Simulation summary

[HSE06] interstitial H in amorphous InGaZnO4, 168-atom sample no. 3, Fermi level at the conduction band minimum, against ½H2 (remark: a learned potential made the glass; the activation energy is too high, to judge by measurements): E_f + Em (lowest formation energy, long-range migration barrier), q = +1 = 0.30 eV
[harmonic transition-state theory on r2SCAN+rVV10//rev-vdW-DF2] the reaction CH2C(O)CHCC* → CH2CCHCC* + O* on Sc/Si-terminated ScSi(010) (axes c < a < b) (remark: the same calculation in rev-vdW-DF2 missed its lab check on barriers): log10 kf(200 °C) in s⁻¹ = -1.4, log10 kf(300 °C) in s⁻¹ = 1.2, log10 kf(400 °C) in s⁻¹ = 3.0
[r2SCAN molecular dynamics] pristine TiN(100), recoil ejection of N from the surface, kick 25° from the outward normal at a random open azimuth to the N atom, which has 5 N-Ti bonds to the surface and is outermost, 0.71 nm² cell at 0 K, one trajectory after a recoil of 11.89 eV: potential energy gain after 5.01 fs = 1.27 eV, potential energy gain after 9.64 fs = 3.01 eV, potential energy gain after 14.8 fs = 4.87 eV, potential energy gain after 21.84 fs = 6.57 eV, potential energy gain after 30.16 fs = 7.77 eV, potential energy gain after 41.08 fs = 8.40 eV
[r2SCAN ΔSCF on r2SCAN+rVV10 geometries] (101) face of alpha-cristobalite SiO2 carrying 4.9 hydroxyls per square nanometre as single silanols, C atom (in C4H10AlO4; bonded to 3 H and C; one of 2 alike) of the adsorbed product of the step O-AlMe(OiPr)* + O3 → O-Al(OiPr)(CH2-OOOH)* (earlier: AlMe2(OiPr) monomer binds at O-H and loses Me as CH4), coverage 0.61 × 10¹⁴ cm⁻² (remark: its lab check passed, but had no case like this; the product may have lower forms): EB(C 1s) (adsorbate-free surface E_vac = 0, calibrated to one experimental line) = 289.97 eV
[harmonic transition-state theory on RPBE//rev-vdW-DF2] reaction Ru(EtCp)2* → Ru(cyclo[C(CHCH3)CHCHCHCH])(EtCp)* + H* on Ru(0001) precovered with 5.0 H per nm², simulation cell of 1.59 nm² in the surface plane (remark: the search may have missed a lower arrangement of the layer; any barrier to entering the layer is left out; may be too fast, as any rise to the separated fragments isn't counted): base-10 logarithm of the reaction probability per incident gas molecule at 300 °C, if not blocked by the layer = -16.3
[CCSD(T)//ωB97X-D3(BJ)] gas-phase reaction e + Cu(CO)3 → CO⁺ + Cu(CO)2 + 2e (remark: not checked against measurements): reaction threshold energy from thermochemistry at 0 K = 14.88 eV
[r2SCAN ΔSCF on r2SCAN+rVV10 geometries] bare Ge(100), with buckled dimers (p(2×2)), surface Ge atom (bonded to 3 Ge, and to N of the adsorbate; 0.6 Å below the adsorbate-free surface's top heavy atom) beside reacted NF3 (split into F2N (on Ge) and F (on Ge)), coverage 0.78 per nm² (remark: a 3p hole stands in for the 3d one; other products may be lower): EB(Ge 3d5/2) (adsorbate-free surface E_vac = 0, calibrated to one experimental line) = 34.07 eV, Ge 3d5/2 chemical shift referenced to the substrate's own Ge 3d5/2 line = 0.27 eV, ΔBE_initial(Ge 3d5/2) vs. substrate peak = 0.10 eV, final-state component of the Ge 3d5/2 CLS (referenced to the substrate line) = 0.17 eV
[RPBE//rev-vdW-DF2] the reaction SiCl2I* → SiClI* + Cl* on Si-terminated ZrSi2(021) (axes c < a < b) (remark: the barrier may be too low, as DFT didn't follow the whole path): forward activation barrier from the adsorbed reactant = 0.38 eV
[r2SCAN-D4//ωB97X-D3(BJ)] gaseous CF2I2, name: difluorodiiodomethane (remark: not checked against measurements): adiabatic IP (cation undergoes rearrangement) = 9.28 eV, vertical EA = 0.92 eV, AEA = 2.03 eV, VDE of the anion = 2.77 eV
[RPBE//rev-vdW-DF2] HCOOH* → HCO* + OH* on CO-precovered Rh(111) (9.9 CO/nm²), simulation cell of 1.01 nm² in the surface plane (remark: not checked against measurements): energy change of the surface reaction, each species adsorbed on its own = 1.34 eV
[PBEsol] a single Mo adatom on monolayer h-BN, unreacted with the surface (remark: the same calculation in r2SCAN+rVV10 missed its lab check): adatom adsorption energy vs. free atom, sign chosen so that positive means bound = 0.15 eV
[r2SCAN+rVV10] mono-H-terminated Si(111), one H per top-layer Si, etch step (*Si)2Si(OH)2 + H2O(g) + NH3(g) → (*Si)Si(OH)3 + *SiH + NH3(g) (H2O breaking the Si-Si back bond, with NH3 as the proton's relay; once the site has reacted with 1 H2O), lateral cell area of 1.15 nm² (remark: this method missed its lab check on barriers; a higher saddle may lie on the way): activation energy from the adsorbed state = 1.02 eV, energy of the TS referenced to the separated reactants = 0.04 eV, reverse barrier from the adsorbed products = 1.41 eV